DFT results

Q: What does the study of doping limits (r2SCAN+rVV10, against HSE06's band edges) give for monoclinic LiAl5Sb4Te2 (space group #5)?
A: The p-type dopability limit above the valence band edge is 0.74 eV and the doping limit (lesser of n-type and p-type) is 0.59 eV.